DFT (r2SCAN) gives G-phase Nb6Co16Si7 a wavenumber shift per unit pressure of the highest-lying mode of 3.5 cm-1/GPa, a mode Grüneisen parameter γ(ω_max) of 1.66, a minimum phonon Gruneisen parameter with a low-frequency cutoff of 50 cm-1 of 0.98 and a bulk modulus B of 228 GPa.

In the lab, S1 Zn1 (phase not stated) shows a bulk modulus of 76.3 GPa. DFT (r2SCAN) gives S1 Zn1 (space group P3m1, No. 156) a wavenumber shift per unit pressure of the highest-lying mode of 5.0 cm-1/GPa, a mode Grüneisen parameter γ(ω_max) of 1.14, a minimum phonon Gruneisen parameter with a low-frequency cutoff of 50 cm-1 of -1.1 and a bulk modulus B of 78 GPa.

When Ti2AlC (MAX phase, P63/mmc) is measured, the bulk modulus is 144 GPa. DFT (r2SCAN) gives Ti2AlC (space group R3m) a wavenumber shift per unit pressure of the highest-lying mode of 4.2 cm-1/GPa, a mode Grüneisen parameter γ(ω_max) of 0.93, a minimum phonon Gruneisen parameter with a low-frequency cutoff of 50 cm-1 of 0.85 and a bulk modulus B of 145 GPa.

DFT (r2SCAN) gives B4 Mn3 (space group Immm, No. 71) a wavenumber shift per unit pressure of the highest-lying mode of 5.0 cm-1/GPa, a mode Grüneisen parameter γ(ω_max) of 1.36, a minimum phonon Gruneisen parameter with a low-frequency cutoff of 50 cm-1 of 1.04 and a bulk modulus B of 238 GPa.

DFT (r2SCAN) predicts that Cu2 In2 O5 (space group Pna2_1, No. 33) has a wavenumber shift per unit pressure of the highest-lying mode of 5.2 cm-1/GPa, a mode Grüneisen parameter γ(ω_max) of 1.18, a minimum phonon Gruneisen parameter with a low-frequency cutoff of 50 cm-1 of -0.9 and a bulk modulus B of 144 GPa.

DFT (r2SCAN) predicts that FeCr2Se4 (space group C2/m) has a wavenumber shift per unit pressure of the highest-lying mode of 3.7 cm-1/GPa, a mode Grüneisen parameter γ(ω_max) of 0.84, a minimum phonon Gruneisen parameter with a low-frequency cutoff of 50 cm-1 of 0.3 and a bulk modulus B of 64 GPa.

DFT (r2SCAN) predicts that Ni5 Si1 (space group Cmmm, No. 65) has a wavenumber shift per unit pressure of the highest-lying mode of 2.9 cm-1/GPa, a mode Grüneisen parameter γ(ω_max) of 1.98, a minimum phonon Gruneisen parameter with a low-frequency cutoff of 50 cm-1 of 1.81 and a bulk modulus B of 227 GPa.

DFT (r2SCAN) gives Al1 Mn2 Si1 (space group I4/mmm, No. 139) a wavenumber shift per unit pressure of the highest-lying mode of 5.2 cm-1/GPa, a mode Grüneisen parameter γ(ω_max) of 1.66, a minimum phonon Gruneisen parameter with a low-frequency cutoff of 50 cm-1 of 1.0 and a bulk modulus B of 118 GPa.